r2SCAN+rVV10 predicts that a free-standing (111) slab of polar orthorhombic (Pca21) HfO2 with 8 cation layers (polarized along c, with F⁻ adsorbates on the positive surface and fluorine substituted for oxygen on the negative, each at a coverage of 1 per 45 Å²) (remark: the same calculation in HSE06 missed its lab check; the k-mesh can miss a band edge) has an ionisation energy (from the bulk band edge, polarization's positive face) of 8.04 eV and an ionisation energy (from the bulk band edge, polarization's negative face) of 7.18 eV.